Simulation summary

crystal	symmetry	method	result
PuNiNa2O6	P21/c	r2SCAN+U	local magnetic moment on Ni 1.04 μB; local magnetic moment on Pu 1.33 μB
UY3Rb4Se8	R-3m	r2SCAN+rVV10 shifted to the HSE06 gap	no(589 nm) 2.21; refractive index nc at 589 nm 2.24